Task: estimate the r²SCAN+rVV10 result for Y6SbTe3Se2 (C2/m).
Answer: ε_2 at 3 eV excluding the intraband (Drude) term 4.9 and ε_2 at 5 eV excluding the intraband (Drude) term 8.5

Q: What does r2SCAN meta-GGA give for the Fe-Pt-Cu compound Fe₄Pt₅Cu (P4/mmm)?
A: The ε_2 at 3 eV excluding the intraband (Drude) term is 16 and the ε_2 at 5 eV excluding the intraband (Drude) term is 6.3.

Task: estimate the r2SCAN meta-GGA result for Co5PdPt2 (I4/mmm).
Answer: ε_2 at 3 eV excluding the intraband (Drude) term 14 and ε_2 at 5 eV excluding the intraband (Drude) term 6.5

Q: What does r2SCAN meta-GGA give for the Hf-Mo-In compound Hf₄MoIn₃ (P4/mmm)?
A: The ε_2 at 0.5 eV excluding the intraband (Drude) term is 41, the ε_2 at 0.75 eV excluding the intraband (Drude) term is 31, the ε_2 at 1 eV excluding the intraband (Drude) term is 34, the ε_2 at 1.25 eV excluding the intraband (Drude) term is 28, the ε_2 at 1.5 eV excluding the intraband (Drude) term is 28 and the ε_2 at 2 eV excluding the intraband (Drude) term is 26.

Q: What does r2SCAN meta-GGA give for the Pd-Cu-Zn compound Pd₆Cu₂Zn (C2/m)?
A: The ε_2 at 0.5 eV excluding the intraband (Drude) term is 122, the ε_2 at 0.75 eV excluding the intraband (Drude) term is 63, the ε_2 at 1 eV excluding the intraband (Drude) term is 43, the ε_2 at 1.25 eV excluding the intraband (Drude) term is 37, the ε_2 at 1.5 eV excluding the intraband (Drude) term is 28 and the ε_2 at 2 eV excluding the intraband (Drude) term is 18.

Task: estimate the r2SCAN meta-GGA result for the Ti-Pd-Pt-Zn compound Ti₂PdPtZn₄ (P4̄m2).
Answer: ε_2 at 3 eV excluding the intraband (Drude) term 14 and ε_2 at 5 eV excluding the intraband (Drude) term 12

Q: What does r2SCAN meta-GGA give for TiNi₉Ge₂ (titanium nickel germanide) (P4/mmm)?
A: The ε_2 at 0.5 eV excluding the intraband (Drude) term is 39, the ε_2 at 0.75 eV excluding the intraband (Drude) term is 59, the ε_2 at 1 eV excluding the intraband (Drude) term is 57, the ε_2 at 1.25 eV excluding the intraband (Drude) term is 61, the ε_2 at 1.5 eV excluding the intraband (Drude) term is 60 and the ε_2 at 2 eV excluding the intraband (Drude) term is 26.

Task: estimate the r2SCAN meta-GGA result for Mg4Zn3 (I4/mmm).
Answer: ε_2 at 0.5 eV excluding the intraband (Drude) term 103, ε_2 at 0.75 eV excluding the intraband (Drude) term 64, ε_2 at 1 eV excluding the intraband (Drude) term 49, ε_2 at 1.25 eV excluding the intraband (Drude) term 54, ε_2 at 1.5 eV excluding the intraband (Drude) term 37 and ε_2 at 2 eV excluding the intraband (Drude) term 16

Q: What does r2SCAN meta-GGA give for the Ba-Ni-Sn compound BaNi₂Sn₂ (C2/m)?
A: The ε_2 at 3 eV excluding the intraband (Drude) term is 8.9 and the ε_2 at 5 eV excluding the intraband (Drude) term is 7.3.

Q: What does r2SCAN meta-GGA give for the Mn-Co-Ru-Al compound MnCoRuAl (F4̄3m)?
A: The ε_2 at 0.5 eV excluding the intraband (Drude) term is 57, the ε_2 at 0.75 eV excluding the intraband (Drude) term is 31, the ε_2 at 1 eV excluding the intraband (Drude) term is 23, the ε_2 at 1.25 eV excluding the intraband (Drude) term is 22, the ε_2 at 1.5 eV excluding the intraband (Drude) term is 23 and the ε_2 at 2 eV excluding the intraband (Drude) term is 27.

Q: What does r2SCAN meta-GGA give for the Ca-Sc-Pd compound Ca₂ScPd₃ (P4/mmm)?
A: The ε_2 at 3 eV excluding the intraband (Drude) term is 4.8 and the ε_2 at 5 eV excluding the intraband (Drude) term is 7.5.

Task: estimate the r2SCAN meta-GGA result for the Ni-Ag-Sn compound NiAgSn₆ (R3̄).
Answer: ε_2 at 0.5 eV excluding the intraband (Drude) term 130, ε_2 at 0.75 eV excluding the intraband (Drude) term 93, ε_2 at 1 eV excluding the intraband (Drude) term 86, ε_2 at 1.25 eV excluding the intraband (Drude) term 69, ε_2 at 1.5 eV excluding the intraband (Drude) term 52 and ε_2 at 2 eV excluding the intraband (Drude) term 27

Q: What does r2SCAN meta-GGA give for La₂Cu₂P₃ (lanthanum copper phosphide) (C2/m)?
A: The ε_2 at 3 eV excluding the intraband (Drude) term is 12 and the ε_2 at 5 eV excluding the intraband (Drude) term is 9.0.

Q: What does r2SCAN meta-GGA give for Sr3Cu8Zn3 (Immm)?
A: The ε_2 at 3 eV excluding the intraband (Drude) term is 5.6 and the ε_2 at 5 eV excluding the intraband (Drude) term is 4.0.

Task: estimate the r2SCAN meta-GGA result for the Ba-Pd-Cu-Sn compound Ba₂Pd₄CuSn₃ (P4̄m2).
Answer: ε_2 at 3 eV excluding the intraband (Drude) term 7.3 and ε_2 at 5 eV excluding the intraband (Drude) term 5.3

Q: What does r2SCAN meta-GGA give for the Mo-Pt-Al compound MoPt₆Al (P4/mmm)?
A: The ε_2 at 0.5 eV excluding the intraband (Drude) term is 63, the ε_2 at 0.75 eV excluding the intraband (Drude) term is 51, the ε_2 at 1 eV excluding the intraband (Drude) term is 34, the ε_2 at 1.25 eV excluding the intraband (Drude) term is 34, the ε_2 at 1.5 eV excluding the intraband (Drude) term is 39 and the ε_2 at 2 eV excluding the intraband (Drude) term is 38.